- α-GaN, B–Ga defect pair (B_Ga–Ga_i), Cs-symmetric defect, net charge 0: RPBE at r²SCAN's lattice d(B–N) at the defect 1.327 angstrom